Computed values

Formula & Space group & Case & Theory & Remark & Electron effective mass [m_e] \\
\hline
K2CdSiTe4 & I-42m & - & DFT (PBEsol) & - & 0.32 \\
WMo4S4Se6 & Cm & 2D sheet, 1 layer & HSE12 & - & 0.39 \\
BaSrSbCl & R3m & - & LAK & doubtful & 0.45 \\
Ca3MgS2O2 & Cmmm & - & mBJ & - & 0.54 \\
AuGaTe2 & Ibam & sheet, 1 layer & TASK & - & 0.28 \\
RbCl2F & P4/mmm & - & hybrid DFT (HSE06) & - & 0.61 \\
Al2GeTe & I-42d & - & PBEsol+D3 & doubtful & 0.32 \\
Cs2LiIrBr6 & P-3m1 & - & DFT (LDA) & - & 1.18 \\